## Al3PN2 in P3m1
DFT-PBE results
density of states within about 0.2 eV of the Fermi level: 0.110 states/eV per atom

## PtRhCu$_2$ in I$\bar{4}$m2, No. 119
DFT-PBE results
density of states within about 0.2 eV of the Fermi level: 1.206 states/eV per atom
mean Fermi velocity: 1.946 10⁵ m/s
spin polarisation near the Fermi level: -15.12 %
largest spin moment on one atom: 0.386 μB

## ZrHf$_3$C$_4$ in Pmmm, No. 47, keeping the ZrTa$_3$C$_4$ lattice
DFT-r2SCAN results
density of states within about 0.2 eV of the Fermi level: 0.118 states/eV per atom

## WMoCSi in Pmm2, No. 25
DFT (LDA) results
density of states within about 0.2 eV of the Fermi level: 0.450 states/eV per atom
mean Fermi velocity: 4.070 10⁵ m/s

## CuAl$_3$ in P4/mmm, No. 123
DFT (LDA) results
density of states within about 0.2 eV of the Fermi level: 0.283 states/eV per atom
mean Fermi velocity: 10.55 10⁵ m/s

## InTe in Fm$\bar{3}$m, No. 225, -3% biaxial strain parallel to (111)
vdW-DF-C09 results
density of states within about 0.2 eV of the Fermi level: 0.452 states/eV per atom
mean Fermi velocity: 10.04 10⁵ m/s
mean in-plane stress, positive in tension: -2.036 GPa

## V2AlC MAX phase in P63/mmc, at 3 GPa
DFT-PBEsol results
density of states within about 0.2 eV of the Fermi level: 0.536 states/eV per atom

## hcp Hf in P63/mmc
DFT-r2SCAN results
density of states within about 0.2 eV of the Fermi level: 0.670 states/eV per atom
Drude plasma energy (mean over directions): 4.284 eV
Drude plasma energy (in the basal plane): 4.214 eV
Drude plasma energy (along c): 4.421 eV
resistivity times mean free path, ρλ (mean over directions): 14.05 10⁻¹⁶ Ω m²
resistivity times mean free path, ρλ (in the basal plane): 15.17 10⁻¹⁶ Ω m²

## B11 TiAu in P4/nmm, No. 129
BLYP+SOC results
density of states within about 0.2 eV of the Fermi level: 0.532 states/eV per atom
mean Fermi velocity: 3.893 10⁵ m/s

## Hf$_2$TiC$_3$ in P$\bar{3}$m1, No. 164
DFT-r2SCAN results
density of states within about 0.2 eV of the Fermi level: 0.126 states/eV per atom
shear modulus (Hill average): 188.4 GPa
Young's modulus (Hill average): 450.7 GPa
elastic constant C11: 496.7 GPa
elastic constant C12: 121.2 GPa
elastic constant C13: 124.2 GPa

## CaF2-type PtAl$_2$
DFT-r2SCAN results
density of states within about 0.2 eV of the Fermi level: 0.375 states/eV per atom
mean Fermi velocity: 10.36 10⁵ m/s

## Ag3Al in Fm-3m
DFT (LDA) results
density of states within about 0.2 eV of the Fermi level: 0.265 states/eV per atom
mean Fermi velocity: 13.39 10⁵ m/s

## Ta$_2$VCN$_2$ in P3m1, No. 156, keeping the Ta$_2$NbCN$_2$ lattice
DFT-PBEsol results
density of states within about 0.2 eV of the Fermi level: 0.537 states/eV per atom
Drude plasma energy (mean over directions): 3.529 eV
Drude plasma energy (in the basal plane): 4.245 eV
Drude plasma energy (along c): 1.151 eV
resistivity times mean free path, ρλ (mean over directions): 13.19 10⁻¹⁶ Ω m²
resistivity times mean free path, ρλ (in the basal plane): 9.096 10⁻¹⁶ Ω m²

## AgCu$_2$Sb in P$\bar{6}$m2, No. 187
LDA (VWN) results
density of states within about 0.2 eV of the Fermi level: 0.461 states/eV per atom
mean Fermi velocity: 8.518 10⁵ m/s

## rock-salt TiN in Fm$\bar{3}$m, No. 225
RPBE results
density of states within about 0.2 eV of the Fermi level: 0.444 states/eV per atom
mean Fermi velocity: 6.749 10⁵ m/s
Drude plasma energy (mean over directions): 7.488 eV
resistivity times mean free path, ρλ (mean over directions): 6.147 10⁻¹⁶ Ω m²
measured: plasma energy = 7 eV

## Ba$_2$N in R$\bar{3}$m, No. 166, (0001) plane strained biaxially by +2.4%, remaining dimensions unchanged
DFT-PBEsol results
density of states within about 0.2 eV of the Fermi level: 0.643 states/eV per atom
mean Fermi velocity: 2.767 10⁵ m/s
Drude plasma energy (mean over directions): 2.119 eV
Drude plasma energy (in the basal plane): 2.507 eV
Drude plasma energy (along c): 0.952 eV
resistivity times mean free path, ρλ (mean over directions): 32.82 10⁻¹⁶ Ω m²